DFT results

CoNiGe, (10-10)-oriented film, about 11 Å thick (on the ordered crystal's own axes), with Pt for the outermost Co by BEEF-vdW => DOS within ~0.2 eV of E<sub>F</sub> 0.863 states/eV per atom, spin polarisation near the Fermi level -12.59 %, maximum local spin moment 0.648 μB
orthorhombic Sr<sub>2</sub>Rh<sub>3</sub>Sb<sub>4</sub> (001) surface (Fmmm), 19.9 Å film by r2SCAN meta-GGA => DOS within ~0.2 eV of E<sub>F</sub> 0.527 states/eV per atom
rhombohedral IrNi (10-10) surface (R-3m), 3.8 Å film by r2SCAN meta-GGA => DOS within ~0.2 eV of E<sub>F</sub> 1.075 states/eV per atom, spin polarisation near the Fermi level -35.14 %, maximum local spin moment 1.096 μB
cubic SrCaAuAg (110) surface (F-43m), 10.5 Å film by MS0 (remark: doubtful) => DOS within ~0.2 eV of E<sub>F</sub> 0.754 states/eV per atom
Cu3Au-type NbIr<sub>3</sub> (311) surface, 4.7 Å film by DFT (PBEsol) => DOS within ~0.2 eV of E<sub>F</sub> 0.887 states/eV per atom
orthorhombic iridium diboride (IrB<sub>2</sub>) (Pmmn), (100) surface plane, 4.7 Å film by r2SCAN meta-GGA => DOS within ~0.2 eV of E<sub>F</sub> 0.301 states/eV per atom
tetragonal BaPt<sub>4</sub>B<sub>4</sub> (001) surface (I4/m), 7.0 Å film by mBEEF (remark: doubtful: the cells may differ in a second way, such as a distortion that only some of them made, so their differences needn't come from the stated change) => DOS within ~0.2 eV of E<sub>F</sub> 0.172 states/eV per atom
copper germanium telluride (Cu<sub>2</sub>GeTe<sub>3</sub>), (010)-oriented film, about 13 Å thick by DFT (PBEsol) => DOS within ~0.2 eV of E<sub>F</sub> 0.182 states/eV per atom
rhombohedral Ta<sub>4</sub>Mo<sub>3</sub> (11-20) surface (R3m), 6.8 Å film by HSE06 hybrid DFT => DOS within ~0.2 eV of E<sub>F</sub> 0.774 states/eV per atom
hexagonal MnNiSn (P6<sub>3</sub>/mmc) by DFT-LDA => DOS within ~0.2 eV of E<sub>F</sub> 0.684 states/eV per atom, spin polarisation near the Fermi level -48.44 %, maximum local spin moment 3.695 μB
Pd4Cu3In2 (C2/m) by r2SCAN+SOC => DOS within ~0.2 eV of E<sub>F</sub> 0.344 states/eV per atom
rhombohedral Hf<sub>6</sub>AlN (11-20) surface (R-3), 12.4 Å film by mBEEF => DOS within ~0.2 eV of E<sub>F</sub> 0.874 states/eV per atom
NiCu (I41/amd), (001) surface, 12.2 Å film by DFT (PBEsol) => DOS within ~0.2 eV of E<sub>F</sub> 1.347 states/eV per atom, spin polarisation near the Fermi level -59.03 %, maximum local spin moment 0.430 μB
tetragonal ordered CdS<sub>0.5</sub>Se<sub>0.5</sub> (110) surface (I4<sub>1</sub>/amd), 5.9 Å film by DFT-LDA => DOS within ~0.2 eV of E<sub>F</sub> 0.462 states/eV per atom
hexagonal TiVMo<sub>2</sub>N<sub>4</sub> (P-6m2) by DFT (PBEsol) => DOS within ~0.2 eV of E<sub>F</sub> 0.405 states/eV per atom, shear modulus (VRH average) 254.4 GPa, modulus of elasticity (Hill average) 614.9 GPa, C<sub>11</sub> 630.3 GPa, C<sub>12</sub> 184.1 GPa, C<sub>13</sub> 178.1 GPa
monoclinic La<sub>2</sub>Rh<sub>2</sub>In<sub>3</sub> (100) surface (C2/m), 9.4 Å film by r2SCAN+SOC => DOS within ~0.2 eV of E<sub>F</sub> 0.715 states/eV per atom
orthorhombic IrNiGe<sub>2</sub> (110) surface (Pmc2<sub>1</sub>), 9.1 Å film by HSE06 hybrid DFT => DOS within ~0.2 eV of E<sub>F</sub> 0.318 states/eV per atom
CoSn4 (P4/nbm), (101) surface, 8.3 Å film by r2SCAN+rVV10 => DOS within ~0.2 eV of E<sub>F</sub> 0.536 states/eV per atom
cubic NbW<sub>2</sub>Mo (110) surface (Fm-3m), 4.5 Å film by HSEsol+SOC => DOS within ~0.2 eV of E<sub>F</sub> 0.666 states/eV per atom
tetragonal Rb<sub>2</sub>OsCl<sub>4</sub>Br<sub>2</sub> (I4/mmm) by mTASK => DOS within ~0.2 eV of E<sub>F</sub> 0.494 states/eV per atom, spin polarisation near the Fermi level -100 %, maximum local spin moment 1.709 μB
CuAuO2 (P63/mmc), (10-10) surface, 10.3 Å film by optPBE-vdW => DOS within ~0.2 eV of E<sub>F</sub> 0.544 states/eV per atom, maximum local spin moment 0.000 μB
PdCd, (110) film, about 11 Å thick, with Hg for the outermost Cd by WC (remark: doubtful) => DOS within ~0.2 eV of E<sub>F</sub> 0.450 states/eV per atom
TiFe2Al5 (I4/mmm) by DFT-LDA => DOS within ~0.2 eV of E<sub>F</sub> 0.911 states/eV per atom, spin polarisation near the Fermi level -72.25 %, maximum local spin moment 1.763 μB
Ta2Ru (I4/mmm), (001) surface, 19.3 Å film by r2SCAN meta-GGA => DOS within ~0.2 eV of E<sub>F</sub> 1.043 states/eV per atom
rhombohedral Mg<sub>4</sub>RhAu<sub>2</sub>Ag (11-20) surface (R-3m), 6.8 Å film by HSE06 hybrid DFT (remark: doubtful) => DOS within ~0.2 eV of E<sub>F</sub> 0.344 states/eV per atom
tetragonal ScRhAu<sub>2</sub> (100) surface (I4/mmm), 7.8 Å film by DFT-LDA => DOS within ~0.2 eV of E<sub>F</sub> 0.564 states/eV per atom
Sc6N5 (C2/m), (110) surface, 13.6 Å film by HSE06 hybrid DFT => DOS within ~0.2 eV of E<sub>F</sub> 0.341 states/eV per atom
trigonal Co<sub>2</sub>AuCuSn<sub>4</sub> (10-10) surface (P-3m1), 3.5 Å film by HISS => DOS within ~0.2 eV of E<sub>F</sub> 0.420 states/eV per atom, spin polarisation near the Fermi level 4.27 %, maximum local spin moment 2.022 μB
hexagonal Mg<sub>3</sub>Pd<sub>2</sub>Ag<sub>3</sub> (10-10) surface (P-62m), 18.8 Å film by HSE06 hybrid DFT => DOS within ~0.2 eV of E<sub>F</sub> 0.283 states/eV per atom
CaAuGa, (100)-oriented film, about 8 Å thick (on the ordered crystal's own axes), with Y for the outermost Ca by HSE06 hybrid DFT => DOS within ~0.2 eV of E<sub>F</sub> 0.452 states/eV per atom
Ca2Ga3Al (Cm) by DFT-LDA => DOS within ~0.2 eV of E<sub>F</sub> 0.347 states/eV per atom
ordered Hf<sub>0.5</sub>Zr<sub>0.5</sub>Ag, (110)-oriented film, about 7 Å thick by HSE06 hybrid DFT => DOS within ~0.2 eV of E<sub>F</sub> 0.613 states/eV per atom